Computed values

m-HfO2 (111) slab in vacuum (P21/c, 5 cation layers), double-sided HF adsorption, 1 per side per 49 Å² cell by PBEsol on r2SCAN+rVV10 geometries (remark: not checked against measurements) → surface energy σ (mean of both faces, relative to the crystal and free HF at 0 K) 0.68 J/m², relative energy ΔE taking the bulk m-phase (P21/c) and isolated HF at 0 K as zero 207.4 meV per cation, E_ads per HF on the clean slab (negative if exothermic) -2.176 eV
m-ZrO2 (-101) slab in vacuum (P21/c, 8 cation layers), 1 added O (peroxo) per side per 35 Å² cell by LDA on r2SCAN+rVV10 geometries (remark: not checked against measurements) → surface energy σ (mean of both faces, relative to the crystal and free O2 at 0 K) 1.50 J/m², relative energy ΔE taking the bulk m-phase (P21/c) and isolated O2 at 0 K as zero 413.8 meV per cation, ΔE_rxn for bare film + O2 → surface peroxide, per O added (negative if exothermic) -0.039 eV, magnitude of the vacuum potential step across the slab 1.04 eV
a free-standing (111) film of 5 cation layers cut from monoclinic (P21/c) Hf0.5Zr0.5O2, Hf and Zr in alternate planes, 2×1 cell, bare by LDA on r2SCAN+rVV10 geometries (remark: not checked against measurements) → surface energy σ (mean of both faces) 1.58 J/m², energy difference E − Em (m: bulk monoclinic P21/c phase) 482.7 meV per cation, magnitude of the vacuum potential step across the slab 0.01 eV
PtSi(011) surface (space group #62), outer planes as cut: Pt2/Si2/Si2/Pt2 at depths of 0.0/0.9/1.9/2.7 Å, axes: 5.7 × 3.6 × 6.0 Å by RPBE//rev-vdW-DF2 (remark: not checked against measurements) → surface energy σ 1.46 J/m²
isolated TiO2(001) slab of 6 cation layers cleaved from bulk anatase (I41/amd), 1 adsorbed H2O per face in a 2×2 cell (57 Å²) by r2SCAN+rVV10 (remark: this method missed its lab check) → surface energy σ (mean of both faces, relative to the crystal and free H2O at 0 K) 0.96 J/m², E_ads per H2O on the clean slab (negative if exothermic) -1.408 eV